Calculated properties

transition-state theory on optB88-vdW//r2SCAN+rVV10 gives the reaction MoO2(acac)2 → MoO(acac)2* + O* (MoO2(acac)2 = bis(acetylacetonato)dioxomolybdenum) at a full inhibitor layer of aniline (bound by aniline → C6H6N* + ½ H2; 2.7 per nm²) on W (110), bare (cell footprint 1.48 nm², gas pressure set to 10 Pa) (remark: not checked against measurements; a higher saddle may lie on the way; from a constrained structure, not a true saddle; the product can fall back, so it assumes a further step that takes 1 s; with estimated vibrations) a log10 of the net rate per site in s⁻¹, ignoring competing reactions (150 °C) of -0.5, a log10 of the net rate per site in s⁻¹, ignoring competing reactions (250 °C) of -0.5 and a log10 of the net rate per site in s⁻¹, ignoring competing reactions (350 °C) of -0.5.
transition-state theory on r2SCAN+rVV10 predicts that the reaction MoO2Cl2 → MoO2Cl* + Cl* at a full inhibitor layer of benzaldehyde (bound by benzaldehyde → benzaldehyde*; 2.2 per nm²), less one molecule per cell, on clean TiN(100) surface (cell footprint 1.78 nm², gas pressure set to 10 Pa) (remark: not checked against measurements; the product can fall back, so it assumes a further step that takes 1 s; with estimated vibrations) has a log10 of the net rate per site in s⁻¹, ignoring competing reactions (250 °C) of -8.5, a log10 of the net rate per site in s⁻¹, ignoring competing reactions (400 °C) of -6.4 and a log10 of the net rate per site in s⁻¹, ignoring competing reactions (550 °C) of -5.0.